Crystal, System, Functional, Remark, Result
a free-standing (101) film of 2 cation layers cut from tetragonal (P42/nmc) HfO2, "indexed on a 3.6 × 3.6 × 5.2 Å cell, with 4 H2O taken up on each face per 45 Å² cell", r2SCAN+rVV10, not checked against measurements; it may have no barrier to the lower form; only metastable, ΔE vs. bulk m-phase (P21/c) and free H2O at 0 K -95.4 meV per cation; energy relative to the most stable structure found for this film 34 meV per cation
"antipolar o-ZrO2 (100) film (Pbca, freestanding, 6 cation layers thick)", "indexing cell 10.1 Å × 5.3 Å × 5.1 Å, H2O uptake of 4 per 27 Å² per side", PBEsol on r2SCAN+rVV10 geometries, not checked against measurements, ΔE vs. bulk m-phase (P21/c) and free H2O at 0 K -250.0 meV per cation; parent bulk phase energy with the monoclinic (P21/c) bulk set to zero 41.0 meV per cation
unsupported 6-cation-layer Hf0.5Zr0.5O2 (001) slab cleaved from the monoclinic P21/c phase, "alternating Hf/Zr layers, coverage of 2 H2O per 27 Å² surface cell on each side", LDA on r2SCAN+rVV10 geometries, not checked against measurements, ΔE vs. bulk m-phase (P21/c) and free H2O at 0 K -109.8 meV per cation; parent bulk phase energy with the monoclinic (P21/c) bulk set to zero 0.3 meV per cation